Calculated properties

Within DFT (r2SCAN), interstitial helium diffusion in Ni₃Al (trinickel aluminide) in Pm3̄m, cubic (remark: not checked against measurements; run without spin, though r2SCAN would give the crystal moments) is found to have an activation barrier for 3D migration neglecting zero-point vibrational energy of 0.69 eV and a migration energy for three-dimensional diffusion including zero-point energy of 0.70 eV.

Interstitial hydrogen diffusion in Ta₅N₆ in P6₃/mcm, hexagonal was studied in r²SCAN+rVV10 on rescaled r²SCAN geometries (remark: not checked against measurements; the real crystal is probably full of vacancies, unlike this ideal one), where its activation barrier for 3D migration neglecting zero-point vibrational energy equals 2.88 eV and its ZPE-corrected 3D migration barrier (ZPE from r2SCAN) equals 2.84 eV.

Within RPBE on rescaled r²SCAN geometries, P migration by the interstitial mechanism in HfN in Fm-3m (at rest P takes a site of N and pushes that atom out) (remark: not checked against measurements; the small cell strains the interstitial, raising its energy; the small cell strains the saddle, raising its energy) is found to have an activation barrier for 3D migration neglecting zero-point vibrational energy of 2.89 eV and a ZPE-corrected 3D migration barrier (ZPE from r2SCAN) of 2.86 eV.

Interstitial argon diffusion in TiAl (titanium aluminide) in P4/mmm, tetragonal was studied in RPBE on rescaled r²SCAN geometries (remark: not checked against measurements; run without spin, though r2SCAN would give the crystal moments; reaching this path from the most stable site may cost more), where its activation barrier for 3D migration neglecting zero-point vibrational energy equals 1.10 eV and its ZPE-corrected 3D migration barrier (ZPE from r2SCAN) equals 1.08 eV.

Interstitial iodine diffusion in Ni₃Si (trinickel silicide) in Pm3̄m, cubic (stable configuration: substitutional I on the Si sublattice plus the ejected Si atom) was studied in DFT (r2SCAN) (remark: not checked against measurements; the lowest interstitial has a host atom off its site, which may take a high barrier to reach; the whole cell distorts with the interstitial, so it may depend much on the cell's size; the small cell strains the interstitial, raising its energy; the small cell strains the saddle, raising its energy; a lower path may have been missed; reaching this path from the most stable site may cost more), where its activation barrier for 3D migration neglecting zero-point vibrational energy equals 2.08 eV and its migration energy for three-dimensional diffusion including zero-point energy equals 2.08 eV.